Calculated properties

[PBE+D3(BJ)] TiSnS₄ (P2/m, No. 10), two-dimensional crystal, 1-layer (remark: doubtful: the gap is so narrow that the bands may be crossed or inverted): calculated band gap = 0.0 eV
[SevenNet-0 (machine-learned potential)] Al2NP (R-3m), (11-20) surface, 7.8 Å film: surface energy = 0.5 J/m²